Task: estimate the GGA-PBEsol result for a (0001) film of Ca2Mg4Zn (about 15 Å thick (on the ordered crystal's own axes), with Ag for the outermost Mg).
Answer: mean distance to the nearest neighbour 2.948 Å, height between the outermost atoms 12.46 Å and distance from a replaced site to the nearest atom of the rest of the film 3.028 Å

Q: What does vdW-DF-C09 give for a neutral Nb antisite on the Al site (Nb_Al) (site 1 of 4) in NbMoCoAl9 (P312, trigonal) (pure-element reservoirs, 36-atom supercell) (remark: doubtful: it includes the strain energy of another functional's geometry)?
A: The formation energy is 0.12 eV.

Q: What does HSE give for Hf3Pd2NiGaAl2(010) (Amm2, orthorhombic) (film 6.1 angstroms in thickness) (remark: doubtful: it includes the strain energy of another functional's geometry)?
A: The surface energy is 2.15 J/m2.

Q: What does r2SCAN+rVV10 give for As substituting for Si (As_Si) in Mn3Co4Si (I4/mmm, tetragonal) (on 1 of 4 sublattice sites)?
A: The substitution energy is 0.80 eV.